Calculated properties

rev-vdW-DF2 predicts that an interstitial Cl atom beneath the W(100) surface (1.2 Cl atoms/nm², lowest-energy site 2.15–4.3 Å below the surface) has a z(Cl) − z(top atoms of clean surface) of -4.02 Å, a Cl–W NN distance of 2.18 Å and a net charge on chlorine (Bader partitioning) of -0.95 e. rev-vdW-DF2 gives Si-terminated PtSi(011) with Cl at the transition state for inward diffusion (axes b < a < c, 1.3 Cl atoms/nm², between its most stable site on the surface and that 2.37 to 4.73 Å deep) (remark: the saddle leads to a state with a displaced host atom) a z(Cl) − z(top atoms of clean surface) of -2.49 Å, a Cl–Si NN distance of 2.19 Å, a Cl–Pt NN distance of 2.48 Å and a net charge on chlorine (Bader partitioning) of -0.62 e. rev-vdW-DF2 predicts that atomic chlorine occupying a subsurface interstice of cobalt/silicon-terminated CoSi$_2$(110) (1.2 Cl atoms/nm², lowest-energy site 2.15–4.3 Å below the surface) (remark: metastable, as a structure with a displaced host atom lies over 1 eV lower) has a z(Cl) − z(top atoms of clean surface) of -2.07 Å, a Cl–Co NN distance of 2.08 Å, a Cl–Si NN distance of 2.15 Å and a net charge on chlorine (Bader partitioning) of -0.87 e.